Calculated properties

Ga3As2Sb (Imm2), (010) surface, 18.5 Å film by DFT-PBEsol → surface energy σ 0.69 J/m2